We ran r2SCAN+rVV10 on CdIn4As4Te (space group P-3m1) and found that its enthalpy of formation is -0.28 eV atom⁻¹.
We ran DFT-r2SCAN on Ta3In2C2 (tantalum indium carbide) (space group R-3m) and found that its enthalpy of formation is -0.45 eV atom⁻¹.
We ran HSEsol on In23HgBeAg7As16Se16 (space group P1) and found that its enthalpy of formation is -0.43 eV atom⁻¹.
We ran DFT-r2SCAN on Al3Zn2Cd2Cu3Te8Se2 (space group C2) and found that its enthalpy of formation is -0.52 eV atom⁻¹.
We ran DFT-r2SCAN on Zn2PdO4 (zinc palladium oxide) (space group P4122) and found that its enthalpy of formation is -1.18 eV atom⁻¹.
We ran DFT-r2SCAN on Tl2MoO6 (thallium molybdenum oxide) (space group Aea2) and found that its enthalpy of formation is -1.33 eV atom⁻¹.
We ran DFT-r2SCAN on BeSnAs2 (beryllium tin arsenide) (space group P-4m2) and found that its enthalpy of formation is -0.24 eV atom⁻¹.
We ran r2SCAN+rVV10 on ordered K0.5Na0.5InTe2 (space group P4/mcc) and found that its enthalpy of formation is -0.80 eV atom⁻¹.
When the Hf-Ni-Cd compound HfNi4Cd (space group F-43m) is calculated with DFT-r2SCAN, the enthalpy of formation is -0.34 eV atom⁻¹.
We ran DFT-r2SCAN on the Th-Ir compound Th4Ir3 (space group I-43d) and found that its enthalpy of formation is -0.90 eV atom⁻¹.
When Ag11V12O36 (silver vanadium oxide) (space group C2) is calculated with DFT-r2SCAN, the enthalpy of formation is -1.86 eV atom⁻¹.
We ran DFT-r2SCAN on ordered Mg0.5Cd0.5BeTe2 (space group I-42m) and found that its enthalpy of formation is -0.58 eV atom⁻¹.
When HgF2 (space group P42/mnm) is calculated with r2SCAN+rVV10, the enthalpy of formation is -1.58 eV atom⁻¹. Experiment gives HgF2 (fluorite (C1), Fm-3m) a formation enthalpy of -422.6 kJ/mol (298.15 K).
We ran r2SCAN+D4 on LiC32O4N2H33 (space group P1) and found that its enthalpy of formation is -0.14 eV atom⁻¹.
We ran DFT-r2SCAN on ZrRuTe2 (zirconium ruthenium telluride) (space group Pmna) and found that its enthalpy of formation is -0.63 eV atom⁻¹.
When Mn4Cu7Sr6O10S6 (space group Cmm2) is calculated with DFT-r2SCAN, the enthalpy of formation is -1.82 eV atom⁻¹.
We ran HSEsol on perovskite InBiO3 (space group Pna21) and found that its enthalpy of formation is -1.41 eV atom⁻¹.
We ran DFT-HSE06 on NaYMnWO6 (space group P21) and found that its enthalpy of formation is -2.55 eV atom⁻¹.
We ran r2SCAN+U on SrNiO2 (strontium nickel oxide) (space group Pmmm) and found that its enthalpy of formation is -1.99 eV atom⁻¹.
We ran DFT-r2SCAN on the Rb-In compound RbIn4 (space group I4/mmm) and found that its enthalpy of formation is -0.24 eV atom⁻¹.
When Hf12C8Sb8Te (space group R3m) is calculated with DFT-r2SCAN, the enthalpy of formation is -0.75 eV atom⁻¹.
We ran r2SCAN+rVV10 on SrY2Al2O7 (strontium yttrium aluminum oxide) (space group I4/mmm) and found that its enthalpy of formation is -3.63 eV atom⁻¹.
When the Pt-Au-Al compound Pt2AuAl (space group P4/mmm) is calculated with DFT-r2SCAN, the enthalpy of formation is -0.66 eV atom⁻¹.
When the Hf-Pt-In compound Hf4Pt2In5 (space group P2/m) is calculated with DFT-r2SCAN, the enthalpy of formation is -0.56 eV atom⁻¹.
When Ba2RhH6 (barium rhodium hydride) (space group I4/mmm) is calculated with DFT-r2SCAN, the enthalpy of formation is -0.62 eV atom⁻¹.
We ran DFT-r2SCAN on the Rh-Zn-Al compound Rh2ZnAl (space group Fm-3m) and found that its enthalpy of formation is -0.86 eV atom⁻¹.
We ran DFT-r2SCAN on ordered Ba0.25Ca0.75O2 (space group P2/c) and found that its enthalpy of formation is -2.11 eV atom⁻¹.
We ran DFT-r2SCAN on K3W2O7 (potassium tungsten oxide) (space group I4/mmm) and found that its enthalpy of formation is -2.32 eV atom⁻¹.
When Al7BiAg16B8Se32 (space group P1) is calculated with r2SCANh, the enthalpy of formation is -0.42 eV atom⁻¹.
We ran r2SCAN+rVV10 on Sb2S3 (space group R-3m) and found that its enthalpy of formation is -0.24 eV atom⁻¹. In the lab, Sb2S3 (Pnma) shows a formation enthalpy of -36 kcal/mol (298 K).
When BaGe3 (barium germanide) (space group P63/mmc) is calculated with r2SCAN+rVV10, the enthalpy of formation is -0.42 eV atom⁻¹.
When the La-Cu-Al compound LaCuAl3 (space group P4/nmm) is calculated with DFT-r2SCAN, the enthalpy of formation is -0.34 eV atom⁻¹.